r2SCAN ΔSCF predicts that Si substituting for N (Si_{N}) in 2H-AlN (charge -1, atom: Al with 3 N at 1.89 to 1.90 Å and 1 Si at 2.19 Å, 2.2 Å from the defect) (remark: such values missed their lab check, which had only other elements) has a core-level Al 2p binding-energy shift (relative to the perfect crystal) of -1.56 eV, an initial-state part of the Al 2p shift (relative to the perfect crystal) of -1.16 eV and a final-state (screening) part of the Al 2p shift (relative to the perfect crystal) of -0.40 eV.
HSE06 ΔSCF on r2SCAN geometries gives F substituting for O (F_{O}) in sapphire (Al₂O₃) (charge +1, atom: Al with 5 O at 1.83 to 1.95 Å and 1 F at 1.94 Å, 1.9 Å from the defect) (remark: such values missed their lab check, which had only other elements) a core-level Al 2p binding-energy shift (relative to the perfect crystal) of 0.79 eV.